- InIr2Zr (space group I4/mmm), (100)-oriented surface, 8.6-Å-thick slab: r2SCAN+D3(BJ)-ATM work function 4.2 eV
- Mo2WNb3, thin film exposing the (001) face, thickness ≈ 14 Å, indexed as {110} in the underlying cubic cell, Ta substituted for the outermost Mo: MS0 work function 4.7 eV
- PtSbSe (space group Pmn21), (100)-oriented surface, 10.2-Å-thick slab: DFT-PBEsol work function 4.8 eV
- C14 Laves phase Tc2Sc, (10-10)-oriented surface, 13.5-Å-thick slab: DFT-r2SCAN work function 3.7 eV
- Ag8In3 (space group C2/m), (110) surface, 3.7 Å film: DFT-PBEsol work function 4.2 eV
- Al3Sc2Ge2, thin film exposing the (100) face, around 10 Å in thickness, indices relative to the ordered structure's axes, outermost Al exchanged for In: DFT-HSE06 work function 4.1 eV
- InAuSc (space group P-6m2), (11-20)-oriented surface, 4.7-Å-thick slab: HISS work function 4.1 eV
- ordered LaIn0.5Ga0.5 (space group Fm-3m), (110)-oriented surface, 8.1-Å-thick slab: DFT-r2SCAN work function 3.4 eV
- FeWBaP2 (space group I-4m2), (100)-oriented surface, 5.8-Å-thick slab: DFT-PBEsol work function 3.5 eV
- Mn2NbHf (space group Fm-3m), (110)-oriented surface, 4.3-Å-thick slab: PBEsol+SOC work function 4.1 eV
- Au3Co2Ti3 (space group P-62m), (10-10)-oriented surface, 11.8-Å-thick slab: vdW-DF3-opt2 work function 4.3 eV
- BiZrHfSb (space group P-3m1), (11-20)-oriented surface, 6.2-Å-thick slab: HSE12s work function 4.1 eV
- LaAs2 (space group P21/c), (010)-oriented surface, 10.2-Å-thick slab: DFT-HSE06 (remark: doubtful) work function 3.3 eV
- AlCu3 (space group P3m1), (11-20)-oriented surface, 5.3-Å-thick slab: DFT-r2SCAN work function 4.3 eV
- Ir2TaTi (space group P4/mmm), (110)-oriented surface, 8.2-Å-thick slab: DFT-PBEsol work function 4.6 eV
- GaCuU (space group P63/mmc), (10-10)-oriented surface, 11.9-Å-thick slab: DFT-PBEsol work function 4.6 eV
- SnNi3Pt4 (space group I4/mmm), (100)-oriented surface, 5.8-Å-thick slab: DFT-r2SCAN (remark: doubtful) work function 4.9 eV
- Ta3V (space group Fm-3m), (110) surface, 9.1 Å film: DFT-PBEsol work function 4.9 eV
- Al3PtTi2 (space group Cmmm), (100)-oriented surface, 9.5-Å-thick slab: DFT-PBEsol work function 4.1 eV
- Ti5In (space group Cmmm), (100) surface, 8.2 Å film: DFT-PBEsol work function 4.1 eV
- MnCr2 (space group P-3m1), (0001)-oriented surface, 12.2-Å-thick slab: HISS (remark: doubtful) work function 4.2 eV
- AlGaPtSc, thin film exposing the (110) face, around 12 Å in thickness, indices relative to the ordered structure's axes, outermost Sc exchanged for Ti: DFT-HSE06 work function 3.9 eV
- ZrCrB (space group P4/nmm), (001) surface, 13.4 Å film: SCAN+rVV10 work function 3.8 eV
- GaTi3O (space group Cmcm), (110)-oriented surface, 5.9-Å-thick slab: DFT-r2SCAN work function 3.6 eV